bare Si(001) slab with the (2×1) reconstruction, gain peak (mostly the Sn-H stretch of SnH3 bonded to Ge) in the infrared difference spectrum (after less before, reacting groups only, field normal to the surface, 20 cm-1 line width) of the step SnH4(g) → SnH3* + H* (at neighbouring atoms of two dimers in one row (bare Ge and bare Ge)), 2.4 nm² supercell | r²SCAN+rVV10 (remark: not checked against measurements; the product may have lower forms) | increase in infrared intensity per cell (equivalent single line of the same height): 28 km/mol